* alpha-quartz germanium dioxide, H_i–F_O center, q = 0: r2SCAN q_Bader(Ge) for one atom 1.9 Å from the defect center 2.21 e, q_Bader(Ge) for one atom 2.0 Å from the defect center 2.54 e, q_Bader(O) for one atom 2.7 Å from the defect center -1.25 e, O Bader charge (mean of 3 atoms, 2.8 Å from defect centre) -1.26 e, q_Bader(O) for one atom 3.0 Å from the defect center -1.27 e, q_Bader(O) for one atom 3.2 Å from the defect center -1.26 e
* zirconium carbide [Fm-3m, cubic], Ge_C center: r2SCAN Ge Bader charge -1.32 e, Ge magnetic moment 0 μ_B, relaxation volume 13.2 Å^3, minimum Ge-Zr distance 2.52 Å
* (100)-oriented Si0.5Ge0.5 with a bare surface (tilted dimers, p(2×2) superstructure), surface Ge atom (bonded to 2 Si and Ge, and to S of the adsorbate; 0.5 Å below the adsorbate-free surface's top heavy atom) beside reacted SF6 (split into F3S (on Ge), F (on Ge) and 2 × F (on Si)), adsorption density 0.82 nm⁻²: r2SCAN on r2SCAN+rVV10 geometries (remark: one random arrangement of the alloy; other products may be lower) ground-state Bader charge of Ge 0.09 e, Bader charge on core-ionised Ge, counting the hole's positive charge -0.37 e
* unpassivated germanium (100) in the p(2×2) tilted-dimer structure, surface Ge atom (bonded to 3 Ge, and to C of the adsorbate; 0.4 Å below the adsorbate-free surface's top heavy atom) beside the adsorbed product of the step AlMe2(OiPr) → AlMe(OiPr)* + Me*, adsorption density 0.78 nm⁻²: r2SCAN on r2SCAN+rVV10 geometries (remark: the product may have lower forms) ground-state Bader charge of Ge 0.40 e, Bader charge on core-ionised Ge, counting the hole's positive charge 0.07 e
* Ge atom dissolved interstitially in amorphous Ta3N5, charge state q = +2, lowest-energy site per supercell, averaged over supercells: r2SCAN (remark: a learned potential made the glass; charge or spin leaves the guest in some cells) net Bader charge of Ge 1.67 e, net magnetic moment (spin) 0.0 μ_B
* amorphous SiO2 with a surface OH density of 4.1 nm⁻², Ge atom (in Cl2Ge; bonded to 2 Cl, and to 2 O of the surface) of the adsorbed product of the step O-H* + O-GeCl3* → (O)2GeCl2* + HCl (earlier: GeCl4 binds at O-H and loses Cl as HCl), adsorption density 0.69 nm⁻²: r2SCAN on r2SCAN+rVV10 geometries (remark: one small patch, and a learned potential made the glass; the surface is metastable, as it has a lower form; the product may have lower forms) ground-state Bader charge of Ge 2.24 e, Bader charge on core-ionised Ge, counting the hole's positive charge 2.42 e, adsorbate's uptake of Bader electrons in response to core ionisation (overstates the charge transfer) 0.33
* Ge atom dissolved interstitially in amorphous Ni60Nb40, largest-void insertion with ionic relaxation, mean of the per-site values: r2SCAN (remark: a learned potential made the glass) Bader charge of Ge at rest -0.45 e, V_Bader(Ge) at the energy minimum 14.9 Å^3, magnetic moment of Ge at its equilibrium site 0 μ_B, d_min(Ge–X) at rest, X = any neighbouring atom 2.28 Å
* wurtzite AlN [P63mc], Ge on Al's site next to Hf on Al's site, charge 0, atom: Ge with 3 N at 1.97 to 1.98 Å, part of the defect: r2SCAN ground-state Bader charge of Ge 1.03 e
* 4H-silicon carbide [P6_3mc, hexagonal], O_C–Ge_Si center, 4H polytype, charge +2, on the C site with 4 Si at 1.88 to 1.90 Å and the Si site with 4 C at 1.89 to 1.90 Å, atom: Ge with 3 C at 1.90 Å and 1 O at 2.24 Å, part of the defect: r2SCAN ground-state Bader charge of Ge 1.53 e
* IrSi [Pnma], Ge migration by the interstitial mechanism, axes b < a < c: r2SCAN QB(Ge, TS) from Bader charge analysis 0.32 e, Ge magnetic moment at the saddle point 0 μ_B, transition-state relaxation volume 19.2 Å^3, nearest germanium-silicon distance at the transition state 2.33 Å, nearest germanium-iridium distance at the transition state 2.44 Å
* titanium carbide [Fm-3m, cubic], Ge_Ti center: r2SCAN Ge Bader charge 1.64 e, Ge magnetic moment 0 μ_B, minimum Ge-C distance 2.16 Å
* Ge atom dissolved interstitially in amorphous TiN, largest-void insertion with ionic relaxation, mean of the per-site values: r2SCAN (remark: a learned potential made the glass) Bader charge of Ge at rest -0.26 e